Calculated properties

Within a mean-field microkinetic model on rev-vdW-DF2 (worse than guessing on published processes), thermal ALD of Ni2Al3 on Al-terminated Ni2Al3(10-11) from Ni(CH2CHCH2)Cp, then Al(CH3CH(CH2)CH3)3 (doses: 10 Pa for 2 s then 100 Pa for 10 s, with 5 s purges) (remark: this model missed its lab check; growth from the precursor alone may be false; the model has no sink for the precursor's carbon, so any that stays limits growth; no growth of Ni2Al3, with solid C favoured; that may be false, as this functional puts deposition too far uphill; the co-reactant alone keeps depositing its own metal) is found to have a net Al atom uptake per ALD cycle at 100 °C of 0.00 atoms/nm², a net Ni atom uptake per ALD cycle at 100 °C of 0.00 atoms/nm², a net Al atom uptake per ALD cycle at 200 °C of 0.00 atoms/nm², a net Ni atom uptake per ALD cycle at 200 °C of 0.00 atoms/nm², a net Al atom uptake per ALD cycle at 400 °C of 0.13 atoms/nm² and a net Ni atom uptake per ALD cycle at 400 °C of 0.00 atoms/nm².
Within a mean-field microkinetic model on r²SCAN+rVV10//rev-vdW-DF2 (worse than guessing on published processes), thermal ALD of ZrAl3 on Al-terminated D023-ZrAl3(110) from Zr(CH3O)(MeCp)2(CH3), then Al(CH3CH(CH2)CH3)3 (doses: 10 Pa for 2 s then 100 Pa for 10 s, with 5 s purges) (remark: this model missed its lab check; the model has no sink for the precursor's carbon, so any that stays limits growth; the cycles deposit an excess of the co-reactant's metal, with solid Al2O3 favoured; the co-reactant alone keeps depositing its own metal) is found to have a net Al atom uptake per ALD cycle at 200 °C of 2.6 atoms/nm², a net Zr atom uptake per ALD cycle at 200 °C of 0.00 atoms/nm², a net Al atom uptake per ALD cycle at 400 °C of 120 atoms/nm² and a net Zr atom uptake per ALD cycle at 400 °C of 0.00 atoms/nm².
Within a mean-field microkinetic model on RPBE//rev-vdW-DF2 (worse than guessing on published processes), thermal ALD of NiAl on Al-terminated NiAl(100) from Ni(CH2CHCH2)Cp, then AlH3(N(CH3)3) (doses: 10 Pa for 2 s then 100 Pa for 10 s, with 5 s purges) (remark: this model missed its lab check; growth from the precursor alone may be false; the precursor already loosens a ligand as it lands; the model has no sink for the precursor's carbon, so any that stays limits growth; saturation is unsure, as dense layers rebuild the surface; the cycles deposit an excess of the co-reactant's metal, off the film's composition; the co-reactant alone keeps depositing its own metal) is found to have a net Al atom uptake per ALD cycle at 300 °C of 1e+06 atoms/nm² and a net Ni atom uptake per ALD cycle at 300 °C of 1.6 atoms/nm².
Within a mean-field microkinetic model on optB88-vdW//rev-vdW-DF2 (worse than guessing on published processes), thermal ALD of CuAl2 on Al-terminated θ-CuAl2(001) from [Cu(iPr-amd)]2, then AlH(CH3)2 (doses: 10 Pa for 2 s then 100 Pa for 10 s, with 5 s purges, iPr-amd: N,N'-diisopropylacetamidinate) (remark: this model missed its lab check; the precursor already loosens a ligand as it lands; the model has no sink for the precursor's carbon, so any that stays limits growth; saturation is unsure, as dense layers rebuild the surface; the cycles deposit an excess of the co-reactant's metal, with solid AlN favoured; the co-reactant alone keeps depositing its own metal; not yet steady) is found to have a net Al atom uptake per ALD cycle at 100 °C of 13 atoms/nm², a net Cu atom uptake per ALD cycle at 100 °C of 0.10 atoms/nm² and a net Cu atom uptake per ALD cycle at 200 °C of 0.0068 atoms/nm².
thermal ALD of CuAl on Al/Cu-terminated η2-CuAl(001) (axes b < c < a) from [Cu(Me-amd)]2, then Al(CH3)3, then H2 (doses: 10 Pa for 2 s then 100 Pa for 10 s then 100 Pa for 10 s, with 5 s purges, Me-amd: N,N'-dimethylacetamidinate) was studied in a mean-field microkinetic model on r²SCAN+rVV10//rev-vdW-DF2 (worse than guessing on published processes) (remark: this model missed its lab check; growth from the precursor alone may be false; the precursor already loosens a ligand as it lands; the model has no sink for the precursor's carbon, so any that stays limits growth; saturation is unsure, as dense layers rebuild the surface; the cycles deposit an excess of the co-reactant's metal, off the film's composition, with solid AlN favoured; the amount may depend on the film's assumed reach; the co-reactant alone keeps depositing its own metal), where its net Al atom uptake per ALD cycle at 400 °C equals 67 atoms/nm² and its net Cu atom uptake per ALD cycle at 400 °C equals 6.7 atoms/nm².